With RPBE//rev-vdW-DF2, we obtain for H2 adsorbed on Ru(0001) precovered with 5.9 CO per nm² (1.02 nm² cell) (remark: the same calculation in rev-vdW-DF2 missed its lab check on clean surfaces; it may split as it lands) a change in E_ads with respect to the pristine surface (positive = less strongly bound) of 0.20 eV.

Calculations on Te-substituted AlP (F-43m, 3.12% Te occupancy on the P site, 7.6×10²⁰ cm⁻³) (periodic neutral impurities, r2SCAN lattice of the undoped host, spin-orbit coupling neglected) with HSE06 on r²SCAN geometries (remark: this method missed its lab check) yield a Drude effective mass of the dopant-free host with as many conduction electrons, modelled with rigid bands of 0.408 mₑ and a bare plasma energy for the same number of electrons in the rigid bands of the undoped host of 1.60 eV.